Simulation summary

- HfZrTiN<sub>3</sub> (No. 156), +2% uniaxial strain along [0001]: PBE density of states within about 0.2 eV of the Fermi level 0.345 states/eV per atom
- LaPt<sub>5</sub> (No. 191), +1.6% uniaxial strain along [1-100]: rSCAN (remark: doubtful) density of states within about 0.2 eV of the Fermi level 0.704 states/eV per atom
- ordered In<sub>0.5</sub>Ga<sub>0.5</sub>As (No. 166): r2SCAN density of states within about 0.2 eV of the Fermi level 0.529 states/eV per atom
- Mo6BC3 (Amm2): r2SCAN density of states within about 0.2 eV of the Fermi level 0.540 states/eV per atom
- In<sub>2</sub>Te<sub>2</sub>S (No. 166): PBE+D3(BJ) density of states within about 0.2 eV of the Fermi level 0.367 states/eV per atom
- CuSbTe2 (R3m), at 2 GPa: LDA density of states within about 0.2 eV of the Fermi level 0.451 states/eV per atom, mean Fermi velocity 4.812 10⁵ m/s
- ordered Zr<sub>0.5</sub>Ti<sub>0.5</sub>Se<sub>2</sub> (No. 164): LDA density of states within about 0.2 eV of the Fermi level 0.260 states/eV per atom
- SiC<sub>3</sub> (No. 25): r2SCAN density of states within about 0.2 eV of the Fermi level 0.048 states/eV per atom
- ordered SnSi<sub>1.5</sub>Ge<sub>1.5</sub>C (No. 160): PBEsol density of states within about 0.2 eV of the Fermi level 0.147 states/eV per atom
- ordered TaSi<sub>0.5</sub>Ge<sub>0.5</sub> (No. 47): LAK density of states within about 0.2 eV of the Fermi level 0.404 states/eV per atom
- α-NiS (P63/mmc), +2.4% biaxial strain in the (0001) plane: PBE density of states within about 0.2 eV of the Fermi level 0.724 states/eV per atom, mean Fermi velocity 3.283 10⁵ m/s, energy relative to the unstrained cell 10.54 meV/atom, mean in-plane stress, positive in tension 5.163 GPa
- MnAu<sub>2</sub> (No. 139): LDA density of states within about 0.2 eV of the Fermi level 0.317 states/eV per atom, mean Fermi velocity 7.786 10⁵ m/s, spin polarisation near the Fermi level -4.05 %, largest spin moment on one atom 3.855 μB [observed: ordered moment = 3 μB (CaC2 type, for Mn)]
- GeSi3C3Sn (P3m1), at 3 GPa: LDA density of states within about 0.2 eV of the Fermi level 0.170 states/eV per atom
- niobium monophosphide (No. 216): revPBE density of states within about 0.2 eV of the Fermi level 1.082 states/eV per atom
- Mg<sub>2</sub>CuCd (No. 225): PBEsol density of states within about 0.2 eV of the Fermi level 0.284 states/eV per atom, mean Fermi velocity 12.14 10⁵ m/s, shear modulus (Hill average) 23.95 GPa, Young's modulus (Hill average) 63.86 GPa, elastic constant C11 72.91 GPa, elastic constant C12 59.26 GPa
- CrB-type calcium monosilicide (No. 63), at 2 GPa: PBE density of states within about 0.2 eV of the Fermi level 0.447 states/eV per atom
- NaPt3Al (P6/mmm), +1% uniaxial strain along [0001]: PBE (remark: doubtful) density of states within about 0.2 eV of the Fermi level 0.333 states/eV per atom
- B1 indium mononitride, +0.75% biaxial strain in the (001) plane: PBE (remark: doubtful) density of states within about 0.2 eV of the Fermi level 0.009 states/eV per atom
- lanthanum tritelluride (No. 63), +1% uniaxial strain along [010]: LDA density of states within about 0.2 eV of the Fermi level 0.263 states/eV per atom, energy relative to the unstrained cell 0.433 meV/atom, uniaxial stress, positive in tension 0.453 GPa
- Rh2CdSn (Fm-3m), at 5 GPa: PBEsol density of states within about 0.2 eV of the Fermi level 0.594 states/eV per atom, mean Fermi velocity 3.866 10⁵ m/s
- tin ditelluride (No. 186): LDA density of states within about 0.2 eV of the Fermi level 0.555 states/eV per atom
- Fe3CoPt3 (Cm): PBE density of states within about 0.2 eV of the Fermi level 0.924 states/eV per atom, spin polarisation near the Fermi level -50.21 %, largest spin moment on one atom 2.781 μB
- FeB-type hafnium monosilicide, +4.5% shear strain between [001] and [010]: r2SCAN density of states within about 0.2 eV of the Fermi level 0.199 states/eV per atom
- tetragonal iron monoselenide, on the lattice of FeTe: LDA density of states within about 0.2 eV of the Fermi level 0.755 states/eV per atom, mean Fermi velocity 2.455 10⁵ m/s